Calculated properties

Calculations on the Al(Me-amd)(CH3) adsorbate on Al-terminated Ni2Al3(10-11) (Me-amd: N,N'-dimethylacetamidinate) with rev-vdW-DF2 yield a shortest Al-Al bond length at the adsorbate/surface interface of 2.56 Å, a closest N(ads)–Al(surf) contact of 1.99 Å, a closest C(ads)–Al(surf) contact of 2.05 Å, a max. Al-C bond length (adsorbate) of 2.51 Å, an Al–N bond length in the adsorbate of 1.97 Å and a max. C-N bond length (adsorbate) of 1.55 Å.